Simulation summary

According to rev-vdW-DF2, the reaction SiCHCH2* → CH2CH* + Si* on Al-terminated θ-CuAl2(001) (remark: not checked against measurements) has a reaction energy (each species adsorbed separately) of -0.83 eV.
According to ωB97M-V//r²SCAN+rVV10 with a CCSD(T) cluster correction, the reaction O-H* + Si2H6 → O-SiH2(SiH3)* + H2 on amorphous Si2N2O (1.7 NH2/nm², 3.4 OH/nm², 3.4 NH/nm²) (A = 1.18 nm² per cell) (remark: r2SCAN+rVV10 missed its lab check on barriers; its edge-sharing tetrahedra may be unusually reactive; one patch of a glass that a learned potential made; the slab has a lower form) has a transition-state energy (relative to the separated reactants) of 1.14 eV.
At the r²SCAN+rVV10 level, wurtzite Al0.75Sc0.25N with 2.08% Y on the cation sublattice (zero external stress, random alloy modelled by one Al35Sc12YN48 SQS) shows a static permittivity perpendicular to c (at fixed strain) of 9.22 and a static permittivity along c (at fixed strain) of 12.19.
At the B2GP-PLYP-D3(BJ)//ωB97X-D3(BJ) level, the gas-phase dissociative electron attachment e⁻ + Mo(NtBu)2Cl2 → Mo(NtBu)Cl2 + NtBu⁻ (remark: not checked against measurements; the double hybrid and the other functionals disagree) shows a thermochemical threshold energy at 0 K of 4.90 eV.
According to HSE06, a substitutional cobalt impurity at the molybdenum site in molybdenite (molybdenum disulfide) [P63/mmc] (remark: this method missed its lab check) has a highest stable charge of 0.00 e and a lowest stable charge of -2 e.
According to PBEsol on r²SCAN geometries, interstitially incorporated Al in amorphous Si4O5N2 (charge: +1, configurational average over supercells) (remark: not checked against measurements; a learned potential made the glass; a lower path may be missing) has a barrier to migrate 10 Å from its lowest site of 3.17 eV.
At the rev-vdW-DF2//r²SCAN+rVV10 level, the reaction SiMe3(NMe2) → C5H14NSi* + H* (by C-H scission; SiMe3(NMe2) = (dimethylamino)trimethylsilane) on bare CoSi2(111), ending in a Si-Co-Si trilayer (1.10 nm² cell) (remark: r2SCAN+rVV10 missed its lab check on barriers) shows an activation barrier (from the adsorbed state) of 0.66 eV and a transition-state energy (relative to the separated reactants) of -0.25 eV.
According to HSE06, SrPdSn3 [I4mm] (after r2SCAN structural relaxation) has a ballistic conductance per area (across the (001) plane) of 0.309 ×10¹⁵ S/m², a ballistic conductance per area (across the (100) plane) of 0.417 ×10¹⁵ S/m², a ballistic conductance per area (across the (110) plane) of 0.417 ×10¹⁵ S/m², a ballistic conductance per area (across the (101) plane) of 0.410 ×10¹⁵ S/m² and a ballistic conductance per area (across the (111) plane) of 0.412 ×10¹⁵ S/m².
At the PBEsol ΔSCF on r²SCAN+rVV10 geometries level, a C atom (bonded to 3 H and N; C-N 1.46 Å; one of 8 alike) of intact adsorbed Ta(NMe2)5 on 0.25 ML O(fcc)/Ir(111)-(2×2) (at a coverage of 0.98/nm²) (remark: its lab check passed, but had no case like this; at best metastable, as a reacted form is lower) shows a core-level C 1s binding energy (from the Fermi level, calibrated to one measured line) of 285.35 eV.
According to r²SCAN, the C vacancy at the Si core of the Lomer edge dislocation in SiC [F-43m] (Burgers vector 1/2⟨110⟩, line along ⟨110⟩, glide plane (001), core structure: 5/7 ring, one defect per 12.3 Å of line) (remark: the crystal between the cell's cores is strongly sheared) has a distance of its best site from the core's centre (charge +2) of 1.2 Å and an excess Voronoi volume of its best site in the clean core (charge +2) of 32.7 %.
According to rev-vdW-DF2, the reaction HI* + Cl* → HCl* + I* on Ru(0001) (remark: this method missed its lab check; a lower minimum lies just before the saddle) has an activation barrier from the separately adsorbed reactants of 0.04 eV.
According to r²SCAN+rVV10, a C atom (bonded to 2 H, N and C; one of 2 alike) of intact adsorbed HNEt2 on clean (010)-oriented NiSi surface (Pnma convention, b shorter than a and c) (at a coverage of 0.89/nm²) (remark: the thin slab distorts; the surface is metastable, as it has a lower form) has a bond length C-H of 1.09 Å, a bond length C-N of 1.50 Å, a bond length C-C of 1.51 Å and a height above the adsorbate-free surface's top heavy atom of 2.5 Å.
At the r²SCAN with semicore states level, a Zn atom (bonded to 4 O at 1.92 to 2.08 Å) in a-In–Ga–Zn–O with cation ratio In:Ga:Zn = 1:1:4 (no defects, quench #1) (remark: such values missed their lab check; a learned potential made the glass) shows a quadrupole coupling C_Q of ⁶⁷Zn of 27.9 MHz.
According to PBEsol, Mo3S4 [R-3] (after r2SCAN structural relaxation) has a product ρλ of resistivity and mean free path (constant mean free path, along a) of 34.8 ×10⁻¹⁶ Ω m², a product ρλ of resistivity and mean free path (constant mean free path, along c) of 31.5 ×10⁻¹⁶ Ω m² and a product ρλ of resistivity and mean free path (constant mean free path, from the conductivity's mean over directions) of 33.6 ×10⁻¹⁶ Ω m².
According to r²SCAN+rVV10, the etch step *Al + *OH + HBr(g) → *Al-Br + H2O(g) (HBr turning OH into H2O) on AlN(10-10) with coadsorbed OH (one on each surface Al) and H (one on each surface N) (simulation cell of 0.93 nm²) (remark: not checked against measurements; the surface is metastable, as it has a lower form) has a reaction energy (from the separated reactants to the separated products) of -0.16 eV, a reaction energy (from the separated reactants to the adsorbed products, before desorption) of -0.71 eV and a desorption energy of the gaseous product of 0.54 eV.
According to transition-state theory on rev-vdW-DF2//r²SCAN+rVV10 (no better than guessing on published processes), the initial uptake of tricarbonyl(1,3-cyclohexadiene)ruthenium after the inhibitor 3-hexyne (100 Pa; a layer with a one-molecule gap in each cell wherever it stays) on clean Ru(0001) surface versus an a-SiO2 surface with 4.1 OH groups per nm² (under 10 Pa of precursor) (remark: this method missed its lab check on sticking probabilities; first steps on ideal surfaces, not a film's selectivity; one patch of a glass that a learned potential made; the limits are for a further step that takes 1 s or no time; the slab has a lower form; this approach missed its lab check on selectivity; uptake on Ru(0001) is rough; uptake on SiO2 may be too low) has a lower limit of log10 of the uptake rate on Ru(0001) over that on SiO2 (150 °C) of -5.3, a lower limit of log10 of the uptake rate on Ru(0001) over that on SiO2 (250 °C) of -4.6, a lower limit of log10 of the uptake rate on Ru(0001) over that on SiO2 (350 °C) of -4.2, a upper limit of log10 of the uptake rate on Ru(0001) over that on SiO2 (150 °C) of 4.1, a upper limit of log10 of the uptake rate on Ru(0001) over that on SiO2 (250 °C) of 4.8 and a upper limit of log10 of the uptake rate on Ru(0001) over that on SiO2 (350 °C) of 3.5.
According to LAK, LaZnGa [P63/mmc] (after r2SCAN structural relaxation) has a product ρλ of resistivity and mean free path (constant mean free path, along a) of 28.7 ×10⁻¹⁶ Ω m², a product ρλ of resistivity and mean free path (constant mean free path, along c) of 39.5 ×10⁻¹⁶ Ω m² and a product ρλ of resistivity and mean free path (constant mean free path, from the conductivity's mean over directions) of 31.6 ×10⁻¹⁶ Ω m².
At the r²SCAN on r²SCAN+rVV10 geometries level, a free-standing (011) film of 8 cation layers cut from polar orthorhombic (Pca21) ZrO2 (polar axis c, with 5 H2O taken up on each face per 38 Å² cell) (remark: not checked against measurements; includes the effect of the field from its faces' net charge) shows an excess energy per surface area (mean of both faces, relative to the crystal and free H2O at 0 K) of -0.615 J/m² and an energy relative to the bulk monoclinic (P21/c) phase and free H2O at 0 K of -131.6 meV per cation.
At the r²SCAN ΔSCF on r²SCAN+rVV10 geometries level, a C atom (in CH3; bonded to 3 H, and to Si of the surface; one of 3 alike) of reacted GaMe3 (split into Ga (on N) and 3 × CH3 (on Si)) on bare β-Si3N4(0001) (coverage 0.67 per nm²) (remark: not checked against measurements; the surface is metastable, as it has a lower form; other products may be lower) shows a core-level C 1s binding-energy shift (relative to C bonded to 3 H and Ga in gaseous GaMe3) of -0.15 eV, an initial-state part of the C 1s shift (relative to C bonded to 3 H and Ga in gaseous GaMe3) of 0.91 eV and a final-state (screening) part of the C 1s shift (relative to C bonded to 3 H and Ga in gaseous GaMe3) of -1.06 eV.
At the r²SCAN+rVV10 level, non-polar orthorhombic (Pbcn) HfO2 with V on 12.5% of the cation sites and N on 6.25% of the anion sites (stress-free, one quasi-random Hf28V4O60N4 cell) (remark: not checked against measurements) shows a shortest edge of the pseudocubic cell of 4.863 Å, a middle edge of the pseudocubic cell of 5.152 Å and a longest edge of the pseudocubic cell of 5.672 Å.
At the PBEsol (partly with r²SCAN force constants) + T-matrix and Boltzmann transport level, a substitutional tin impurity at the indium site in wurtzite indium nitride [P63mc] (charge state +1, free-carrier scattering neglected, defect concentration 1 × 10²⁰ cm⁻³, directionally averaged) (remark: the same calculation in r2SCAN missed its lab check on dopants that give free carriers; the defect's scattering is probably a little low; the host's gap nearly or wholly closes in this functional) shows a lattice thermal conductivity at 300 K (with only the defect's force-constant change) of 92.4 W/(m K).
According to HSE06 on r²SCAN geometries, an H atom (of a hydroxyl; nearest O at 0.981 and 1.88 Å; its O has In at 2.12 Å (which has 5 O), In at 2.17 Å (5 O)) at interstitial H (charge -1; as a hydroxyl; nearest metals In at 2.5 Å, In at 2.6 Å, In at 2.8 Å, Zn at 2.8 Å and Ga at 3.0 Å) in amorphous In-Ga-Zn oxide (In:Ga:Zn = 1:1:2) (remark: such values missed their lab check, which had only other elements; a learned potential made the glass; metals trap two of the electrons, and in HSE06 such forms are almost never as stable as charge +1; includes a lasting rearrangement of the glass) has a quadrupole coupling C_Q of ²H of 0.245 MHz and a field-gradient asymmetry η of 0.05.
According to r²SCAN+rVV10, one Bi atom on free-standing monolayer h-BN with a six-atom hole (one ring) (remark: this method missed its lab check) has a binding energy (at its deepest site, against the free atom, positive if bound) of 4.55 eV, an energy relative to bulk Bi (at its deepest site) of -2.00 eV and an energy relative to an adatom on the pristine sheet (at its deepest site) of -4.37 eV.
According to r²SCAN+rVV10//rev-vdW-DF2, the reaction Al(N(CH3)2)Cl2* → AlCl2* + N(CH3)2* on Al/Ni-terminated NiAl(110) (remark: this method puts whole depositions too far uphill) has a reaction energy (each species adsorbed separately) of 0.81 eV.
At the ωB97M-V//r²SCAN+rVV10 level, the AsH3/amorphous SiO2 adsorption system, dried surface with strained, exposed silicon and 1.4 free OH per nm² (undissociated, 0.69 molecules/nm²) (remark: the same calculation in r2SCAN+rVV10 missed its lab check; one small patch, and a learned potential made the glass; the surface is metastable, as it has a lower form) shows an adsorption energy (negative if bound) of -0.35 eV.
According to CCSD(T)//ωB97X-D3(BJ), the gas-phase dissociative electron attachment e⁻ + InFI2 → InFI + I⁻ (remark: not checked against measurements) has a thermochemical threshold energy at 0 K of -0.39 eV.
According to r²SCAN, the polar Pca2₁ phase of ZrO2 with 18.8 cat.% Fe and compensating vacancies on 4.69% of O sites (zero external stress, one Zr26Fe6O61 SQS supercell, one domain, index 1 for the long axis and 3 for the polar axis, pointing along P relative to fluorite) (remark: not checked against measurements) has an elastic constant C11 of 235 GPa, an elastic constant C22 of 319 GPa, an elastic constant C33 of 317 GPa, an elastic constant C23 of 94 GPa, an elastic constant C13 of 57 GPa and an elastic constant C12 of 89 GPa.
According to B2GP-PLYP-D3(BJ)//ωB97X-D3(BJ), gaseous ZrClI (name: chloroiodozirconium) (remark: not a one-electron transition, so may not be a spectrum's first strong band) has a vertical ionization energy of 7.36 eV.
According to TASK, NiAs-type platinum monobismuthide (remark: not checked against measurements) has a product ρλ of resistivity and mean free path (constant mean free path, along a) of 8.98 ×10⁻¹⁶ Ω m², a product ρλ of resistivity and mean free path (constant mean free path, along c) of 12.5 ×10⁻¹⁶ Ω m² and a product ρλ of resistivity and mean free path (constant mean free path, averaged over directions) of 9.91 ×10⁻¹⁶ Ω m².
According to r²SCAN+rVV10, wurtzite-type Al0.75Sc0.25N with zinc substituted on 2.08% and silicon on 2.08% of the cation sites (stress-free, single Al34Sc12SiZnN48 special quasirandom structure, collective polarization reversal through the hexagonal-BN-like intermediate) (remark: this method missed its lab check; real films switch at far lower fields) has an intrinsic coercive field from the path's steepest slope (forward) of 18.0 MV/cm and an intrinsic coercive field from the path's steepest slope (backward) of 17.1 MV/cm.
According to LDA, perovskite SrTiO3 with 3 Sr replaced by Ba in a supercell of 4 formula units (lowest arrangement found, (001) film at +3% biaxial strain, space group Pmm2, pseudocubic axes a ≤ b) (remark: not checked against measurements; for one orientation of the dopants; the cell is polar, so this may be a frozen ferroelectric's response; omits the quantum motion that keeps real SrTiO3 non-polar; includes local shifts around the defects) has an ionic polarization from formal charges of 30.1 μC/cm².
At the HSE06 (relaxed in HSE06) level, fluorine incorporated in place of oxygen in an amorphous In-Ga-O network (In-to-Ga ratio of 2 to 1) (O site originally coordinated by four In atoms at 2.08, 2.14, 2.15 and 2.40 Å) (remark: a learned potential made the glass; not checked against measurements; one site in one model) shows a reaction energy of filling the O vacancy (negative if favourable) (from ½F2, charge 0 when empty and +1 when filled, Fermi level at the conduction band minimum) of -4.71 eV and a reaction energy of filling the O vacancy (negative if favourable) (from ½F2, charge +2 when empty and +1 when filled, Fermi level at the conduction band minimum) of -4.49 eV.